First-principles data

Cd3ZnS4 [P-43m], neutral Zn vacancy, 32-atom cell | DFT (PBE) (remark: doubtful: the moment doesn't fit the electron count, so bands are partly filled on this k-mesh) | computed width of the largest electronic gap close to EF: 1.448 eV | computed electronic gap between occupied and empty levels: 0.000 eV
AlGaAsSb(11-20) slab [P3m1], 4.2 Å thick layer | HSE06@PBE | ionization energy: 5.70 eV
CoRu [P3m1] | DFT (PBEsol) | a-axis lattice constant: 2.614 Å | unit-cell parameter c: 16.14 Å
TaHfSi [Fmmm] | DFT (PBE) | a-axis lattice constant: 5.155 Å | lattice constant b: 8.823 Å | unit-cell parameter c: 9.121 Å
ordered W0.5Mo0.5Si2(100) slab [C2/m], 15.6 Å thick layer | RPBE (remark: doubtful: it includes the strain energy of another functional's geometry) | specific surface energy: 2.28 J/m^2
PbSi5C6 [P31m], (10-10) surface, 9.6 Å film | DFT (PBE) | ionization energy: 5.84 eV
ordered InSe0.5S0.5 [P3m1], atomically thin sheet, 4-layer | vdW-DF-C09 | harmonic mean of the directional hole effective masses: 2.010 m0
lead(II) bromide [Cmce], atomically thin sheet, 1L | r2SCAN+rVV10 | ionization energy: 7.28 eV
WGeSi(110) slab [I4mm], 11.6 Å thick layer | RPBE | average DOS within approximately ±0.2 eV of the Fermi level: 0.608 states/eV per atom
WVCN(11-20) slab [R3m], 6.0 Å thick layer | r2SCAN+rVV10 | average DOS within approximately ±0.2 eV of the Fermi level: 0.445 states/eV per atom
TiZrHf2O8 [I-4], neutral hafnium on the titanium site, 48-atom supercell, elemental reference states | MACE-MPA-0 (machine-learned potential) | energy of formation: -1.20 eV
ordered Sn1.5Ge1.5N4 [P-6] | DFT (PBEsol) | V/N: 14.2 Å3/atom
2H-niobium disulphide, atomically thin sheet, 2-layer | r2SCAN meta-GGA | E_vac − EF: 6.24 eV
Cu2Ti(001) slab [Cmcm], 4.4 Å thick layer | r2SCAN meta-GGA | average DOS within approximately ±0.2 eV of the Fermi level: 0.635 states/eV per atom
HgZnSeTe [P3m1] | SevenNet-l3i5 (machine-learned potential) | polycrystalline shear modulus in the Voigt-Reuss-Hill approximation: 14.24 GPa | Young's modulus E in the Hill approximation: 38.18 GPa | elastic modulus C11: 59.71 GPa | elastic modulus C12: 33.78 GPa | elastic modulus C13: 24.95 GPa | elastic modulus C33: 72.04 GPa
metallic lead, film, in (0001) orientation,, roughly 12 Å in thickness, outermost Pb sites occupied by Sn | PBEsol+SOC | average DOS within approximately ±0.2 eV of the Fermi level: 0.564 states/eV per atom
ordered In0.8Al0.2As(010) slab [Cm], 4.3 Å thick layer | r2SCAN meta-GGA | ionization energy: 5.45 eV
B2 AuLu(110) slab [Pm-3m], 14.8 Å thick layer | WC | E_vac − EF: 3.60 eV
W3MoSe4Te4 [Pmm2], Bi substituting for Te (next to 1 Mo and 2 W), 1 in 8 | DFT-LDA | computed width of the largest electronic gap close to EF: 0.513 eV | computed electronic gap between occupied and empty levels: 0.000 eV
alpha-manganese(II) sulfate, nitrogen substituting for oxygen (3-fold site), 12.5% N doping | DFT (PBEsol) | net spin magnetic moment per cell: 9 μB | largest atomic spin magnetic moment: 3.627 μB
SnMn3(0001) slab [P6_3/mmc], 8.5 Å thick layer | DFT (PBEsol) | specific surface energy: 1.90 J/m^2
YSi2NbO8 [I-4m2], Ga substituting for Si (site 1 of 2), 12.5% Ga | DFT (PBE) | a-axis lattice constant: 6.765 Å | unit-cell parameter c: 6.041 Å | average nearest-neighbor distance at the 4-coordinate dopant site: 1.829 Å | atomic volume change ΔΩ/Ω0: 1.830 %
Tl2Al2P2SbAs [Pm] | PBEsol+D3(BJ) (remark: doubtful: it includes the strain energy of another functional's geometry) | formation energy referenced to the P3m1 phases of TlAlPAs and TlAlPSb: 6.179 meV/atom
Hf2CN(110) slab [P4/mmm], 9.2 Å thick layer | DFT (PBE) | specific surface energy: 1.52 J/m^2